DFT results

HfZrO4 in Cmmm, +1% uniaxial strain along [001] by DFT (PBE) -> longest distance from Zr to its first shell of neighbours 2.119 Å, mean transverse strain -0.327 %
HfZrSiGe in Pm, +1% biaxial strain in the (001) plane by DFT (r2SCAN) -> longest distance from Zr to its first shell of neighbours 3.064 Å, strain normal to the (001) plane -0.888 %
Zr$_{3}$N$_{2}$O$_{3}$ in #36 by DFT (PBEsol) -> longest distance from Zr to its first shell of neighbours 2.472 Å
Ba$_{4}$HfZrTi$_{2}$O$_{12}$ in #38 by DFT (PBE) -> longest distance from Zr to its first shell of neighbours 2.135 Å